Computed values

non-defective Si–O bond near the monoclinic HfO2(001)/amorphous SiO2 interface, 0.6 Å into the amorphous SiO2 from interface 1, total charge 0, reaction: Si-O + HF → Si-F + H-O | r2SCAN+rVV10 (remark: one path at one site in one model; the bonds that change differ from those named; an end point may not be fully relaxed; not checked against measurements) | forward activation energy: 1.60 eV